Formula; Space group; Functional; Modulus of rigidity (G) [GPa]; Young's modulus [GPa]; Poisson's ratio σ; Theoretical density [g/cm3]; Bulk modulus under hydrostatic loading [GPa]; Universal elastic anisotropy index; measured
NbPd5Pt6; Immm; r2SCAN; 74.1; 201; 0.36; 16.3; 232; 0.82; -
As6O24SrZr4; R-3; r2SCAN; 36.3; 87.1; 0.20; 3.80; 44.6; 0.97; -
BaNi4P2; R-3m; r2SCAN; 29.0; 80.5; 0.39; 6.77; 120; 31; -
BaIn3MgRh; Pmma; r2SCAN; 21.5; 55.9; 0.30; 6.70; 44.6; 3.1; -
Al3Rh4Ti; P4/mmm; r2SCAN; 73.4; 198; 0.35; 8.24; 213; 1.5; -
MoSe3TeV; P3m1; r2SCAN+rVV10; 27.9; 69.2; 0.24; 6.50; 37.2; 3.2; -
EuGeMg; Pnma; r2SCAN; 35.0; 84.6; 0.21; 5.67; 47.5; 0.59; -
HfTi5Zn4; P4/mmm; r2SCAN; 60.9; 156; 0.29; 6.97; 121; 2.4; -
NbRu5Si2Zr2; P4/mbm; r2SCAN; 98.4; 258; 0.31; 8.99; 230; 0.73; -
antiperovskite Ca3NTl; -; r2SCAN; 38.0; 92.0; 0.21; 4.73; 53.0; 0.15; -
RhSTe; P213; r2SCAN; 53.5; 138; 0.29; 7.55; 111; 0.27; -
C12H12N10NiO4S2; P-1; r2SCAN+rVV10; 6.6; 17.7; 0.33; 1.80; 15.5; 6.5; -
AlCu4Ge3Sr2; P-4m2; r2SCAN; 45.4; 114; 0.26; 6.10; 78.7; 0.40; -
BMg3N3; P4/mmm; r2SCAN; 59.8; 154; 0.29; 2.80; 124; 2.5; BMg3N3 (hexagonal, Mg3BN3(I), low-pressure phase, P63/mmc): density 2.4 g/cm³ (calculated from lattice parameters)
TiPdAs; P-62m; r2SCAN; 63.6; 167; 0.32; 8.02; 151; 0.08; -
AlLaTe3; C2/m; r2SCAN+rVV10; 20.6; 53.3; 0.29; 5.55; 41.5; 0.85; -
YPdSi; Pmmn; r2SCAN; 58.2; 150; 0.29; 6.60; 117; 0.19; -
InSeTeY; R3m; r2SCAN+rVV10; 16.7; 42.8; 0.28; 5.48; 32.1; 0.14; -
Bi2Hf3Pd4Sb2; I-42m; r2SCAN; 42.5; 113; 0.33; 10.5; 109; 0.22; -
Hf2Se3; P21/m; r2SCAN; 36.5; 91.3; 0.25; 8.49; 58.4; 0.82; -
BaBi12Pt4; Im-3; r2SCAN+rVV10; 18.3; 50.9; 0.39; 11.6; 75.3; 0.73; -
Sr4BiAs2; I-42d; r2SCAN+rVV10; 16.6; 43.3; 0.31; 5.24; 37.3; 1.5; -
Zr3C2Sb; P63/mmc; r2SCAN; 86.4; 220; 0.27; 7.11; 162; 0.24; -
SrCoAgP; P4/nmm; r2SCAN; 27.3; 71.9; 0.31; 5.88; 62.8; 3.3; -
Ag2As2O7; C2/m; r2SCAN; 29.4; 78.2; 0.33; 5.16; 63.7; 2.6; -
RhScY; P-62m; r2SCAN; 14.3; 40.7; 0.42; 5.97; 86.3; 0.44; -
CsErNb6Br18; P-31c; r2SCAN+rVV10; 17.0; 41.8; 0.23; 5.18; 25.7; 0.30; -
MgO6TiW; P-31c; r2SCAN; 75.8; 193; 0.27; 5.91; 130; 0.56; -
spinel CrCuS4Ti; Imma; r2SCAN; 42.6; 112; 0.31; 3.95; 96.9; 0.12; CrCuS4Ti (spinel, Fd-3m): density 3.93 g/cm³ (X-ray density)
Co9Se8; Fm-3m; r2SCAN; 47.2; 109; 0.15; 6.82; 52.0; 0.01; -
Ag2Al2Ga; R-3m; r2SCAN; 41.0; 107; 0.31; 6.78; 91.5; 0.20; -
AlCl4Sb2Se2; P-1; r2SCAN+rVV10; 5.8; 15.3; 0.32; 3.63; 13.5; 2.7; -